Simulation summary

Q: What does PBEsol on HSE06 geometries give for a Zn substitutional on Ti (Zn_Ti) in tetragonal strontium titanium oxide (charge -1, spin 1/2, about C1 symmetry, nucleus: Sr with 12 O at 2.51 to 2.97 Å, 2.51 Å from the atom with the most spin) (remark: this charge is never the stable one; some of the distortion may be the host's own)?
A: The ⁸⁷Sr quadrupolar coupling constant CQ is -23.7 MHz and the site spin magnetisation (Voronoi-cell integration) is -0.002 electrons.